- trigonal ZrTeSe (space group P3m1): HSE06 net magnetic moment μ 0.0 μ_B/atom
- orthorhombic Ta$_4$BeB$_3$ (space group Pmm2), (110) face: r²SCAN surface formation energy 3.5 J m-2
- monoclinic Hf$_2$Ti$_2$N$_3$ (space group C2/m), dilute In impurity: r²SCAN E$_{sol}$(In) 3.64 eV, enthalpy of solution of In at saturation 3.94 eV, volume change per In solute atom 2.5 Å^3
- tetragonal KPt$_2$In$_2$ (space group I4/mmm), (001) face: r²SCAN+rVV10 surface formation energy 0.9 J m-2
- trigonal BaSr$_2$O$_3$ (space group P$\bar{3}$m1), interstitial Al atom (Al$_{i}$): a hydrogen-like model (on r²SCAN's band mass) (remark: a hydrogen-like estimate) donor ionisation energy (E$_C$ − E$_D$) 0.01 eV, distance of the deepest charge transition level from the closer band edge 0.11 eV
- Sr2Bi2S5 (space group P-3m1): r²SCAN r2SCAN high-frequency relative permittivity 7.48
- monoclinic Ta$_{11}$RuSi$_{24}$ (space group C2), (010) face: r²SCAN surface formation energy 2.3 J m-2
- orthorhombic BaAg$_2$SnS$_4$ (space group I222), gap: HSE06, wavelength: 589, thickness: 500: r²SCAN with independent particles and HSE06's gap polarization anisotropy of the absorption onset 0.25 eV, linear absorption coefficient at a wavelength of 589 nm 0.12 per μm, theoretical maximum solar cell efficiency for a film 500 nm thick 5.3 %, ion-clamped dielectric constant within the independent-particle approximation (IPA) 5.83
- rhombohedral Y$_3$InO$_6$ (space group R$\bar{3}$): r²SCAN shallow-donor binding energy in the hydrogenic effective-mass approximation 64.1 meV, donor Bohr radius 9.7 angstrom, static permittivity ε$_s$ in the screened Coulomb potential of a point charge 11.6
- hexagonal Rh$_2$Zn$_3$Sn$_2$ (space group P6$_3$/mmc), (0001) face: r²SCAN surface formation energy 1.0 J m-2
- orthorhombic La$_2$Ni$_9$Al (space group Cmmm): r²SCAN RMS Fermi velocity v$_F$,rms 2.62 10⁵ m/s, ω$_p$,a 2.89 eV, ħω_p,b 3.12 eV, ω$_p$,c 2.84 eV
- Tb3NS3 (space group Pnma), (001) surface: r²SCAN+D4 surface formation energy 0.7 J m-2
- monoclinic Sn$_2$Te$_5$ (space group C2/m), (10$\bar{1}$) face: r²SCAN surface formation energy 0.1 J m-2
- orthorhombic Sc$_5$PS$_4$ (space group Immm): r²SCAN net magnetic moment μ 0.0 μ_B/atom
- chalcopyrite silver gallium telluride: the study of doping limits (r²SCAN+rVV10, against HSE06's band edges) n-type pinning energy below the CBM 0.53 eV, p-type pinning level E$_{pin}$ − E$_{VBM}$ -0.29 eV, higher of the two doping limits, each measured into the gap from its band edge 0.53 eV
- orthorhombic Mn$_5$Rh$_6$Al (space group Cmmm): r²SCAN max. atomic moment 3.93 μB, magnetisation μ$_{0M}$ 0.00 T, modulus of the electron spin polarization P(E$_F$) 0.00 %, energy advantage of parallel spin alignment over the best alternative arrangement -27 meV per magnetic atom
- orthorhombic sodium chromate (space group Cmcm): G0W0@r²SCAN calculated minimum direct band gap (G0W0+SOC) 5.74 eV, calculated ΔE$_g$ (direct minus fundamental, SOC-corrected G0W0) 0.00 eV
- triclinic CaSn$_2$F$_6$ (space group P$\bar{1}$): r²SCAN+rVV10 self-trapped hole level depth 2.28 eV, E$_{ST}$(h⁺) 0.874 eV
- Mg5CdS6 (space group C2/m): r²SCAN volume per atom 18 A^3/atom
- orthorhombic ScCd$_5$ (space group Cmmm), (010) face: RPBE (remark: on (010), C next to Cd, O to Cd and Sc) RPBE energy barrier for dissociative chemisorption of CO$_2$(g) 1.397 eV
- monoclinic Y$_8$MnTi$_4$Sn$_3$O$_{28}$ (space group P2/m): r²SCANh E$_f$ -3.3 eV/atom
- rhombohedral zinc triflate (space group R$\bar{3}$): HSE06+D3 net magnetic moment μ 0.0 μ_B/atom
- AgPt5S8 (space group F-43m), (211) surface: r²SCAN surface formation energy 0.7 J m-2
- monoclinic Y$_5$Al$_3$C$_4$ (space group C2/m): r²SCAN mass density 4.30 g/cm3, formation energy ΔE$_{cp}$ relative to the most competing phases 144 meV atom⁻¹, cohesive energy 5.54 eV/atom, electronic DOS g(E$_F$) 0.23 per eV per atom
- trigonal Ti$_3$NbGe$_2$C$_2$ (space group P3m1): r²SCAN E$_f$ -0.8 eV/atom
- orthorhombic Y$_2$Sc$_3$Pd$_4$Si$_6$ (space group Immm): r²SCAN compression modulus 121 GPa
- monoclinic Cu$_3$SnP$_7$ (space group P2$_1$/m): r²SCAN volume per atom 18 A^3/atom
- orthorhombic ZnBe$_{31}$O$_{32}$ (space group Fmm2): r²SCAN compression modulus 209 GPa
- tetragonal Zn$_2$GeSe$_4$ (space group I$\bar{4}$): r²SCAN+rVV10 E$_f$ -0.6 eV/atom
- rhombohedral CdAlAsSe (space group R3m): LDA shear elastic modulus 28 GPa, tensile modulus 73 GPa
- orthorhombic Sr$_3$PtP$_4$ (space group Immm): r²SCAN (remark: with spin-orbit coupling) formation energy ΔE$_{cp}$ relative to the most competing phases 51 meV atom⁻¹
- orthorhombic Sc$_4$Bi$_3$Te (space group Cmmm): PBEsol E$_f$ -0.9 eV/atom